- H2O adsorbed on Si-terminated Mo3Si(110): optB88-vdW//rev-vdW-DF2 (remark: the same calculation in rev-vdW-DF2 missed its lab check on binding energies) harmonic free energy of adsorption at 10 Pa (200 °C) 0.52 eV, harmonic free energy of adsorption at 10 Pa (300 °C) 0.74 eV, harmonic free energy of adsorption at 10 Pa (400 °C) 0.96 eV
- amorphous SiO2 with 4.1 OH per nm², reaction [C2H3O2]* + HfCpCl3 → Cl* + [C2H3O2]Hf(C5H5)Cl2 (HfCpCl3 = trichloro(cyclopentadienyl)hafnium) at a full inhibitor layer of acetic acid (bound by AcOH + OH* → C2H3O2* + H2O; 3.4 per nm²), less one molecule per cell,, 1.45 nm² cell: ωB97M-V//r2SCAN+rVV10 (remark: not checked against measurements; one patch of a glass that a learned potential made; the slab has a lower form) reaction energy (from the separated reactants to the adsorbed products) -0.80 eV, reaction energy (from the separated reactants to the separated products) 0.28 eV
- the reaction Co(CH3NC(CH3)NCH2)(Me-amd)* → Co(Me-amd)* + CH3NC(CH3)NCH2* on Co(0001), Me-amd: N,N'-dimethylacetamidinate: RPBE//rev-vdW-DF2 activation barrier from the adsorbed reactant 0.72 eV
- the gas-phase ion-pair formation e⁻ + MoOF → MoO⁺ + F⁻ + e⁻: ωB97M-V//ωB97X-D3(BJ) (remark: not checked against measurements; a ground state's spin is unsure) thermochemical threshold energy at 0 K 10.21 eV
- clean RuAl(110), O atom (in O3Ru; bonded to Ru) of reacted RuO4 (split into O2Ru (on Al and Ru) and 2 × O (on Al and Ru)), coverage 1.00 per nm²: r2SCAN on r2SCAN+rVV10 geometries (remark: other products may be lower) Bader charge of O (ground state) -0.60 e, Bader charge of O (with the core hole, counting its charge) -0.50 e, adsorbate's gain of Bader electrons with the core hole (which overstates the charge transfer) 1.00
- half-monolayer (2×1) phase of O in triply coordinated sites on Mo(110), F atom (bonded to Mo; F-Mo 1.84 Å; one of 2 alike) of intact adsorbed MoF6, coverage 0.89 per nm²: r2SCAN ΔSCF on r2SCAN+rVV10 geometries (remark: not checked against measurements; partly dissociated, with a bond stretched by over 18%; at best metastable, as a reacted form is lower; a bond of the surface opens) core-level F 1s binding-energy shift (relative to F bonded to Mo in gaseous MoF6, after adding the adsorbate-free surface's work function) -4.47 eV, initial-state part of the F 1s shift (relative to F bonded to Mo in gaseous MoF6, after adding the adsorbate-free surface's work function) -1.88 eV, final-state (screening) part of the F 1s shift (relative to F bonded to Mo in gaseous MoF6, after adding the adsorbate-free surface's work function) -2.59 eV
- OSG (SiCOH) with one methyl group per Si atom (modeled as Si22C22O33H66), reaction Si-O + HF → Si-F + H-O of one molecule with one Si-O bond, lowest found in a search over such bonds: r2SCAN on r2SCAN+rVV10 geometries (remark: the same calculation in r2SCAN+rVV10 missed its lab check on reaction energies; the glass is a bond-switching model) reaction energy (from the free gas and the empty glass, negative if favourable) -0.72 eV
- wurtzite Zn0.67Mg0.33O with uncompensated vacancies on 2.08% of the O sites, stress-free, one quasi-random Zn32Mg16O47 cell: LDA (remark: not checked against measurements) lattice constant a 3.195 Å, lattice constant c 5.098 Å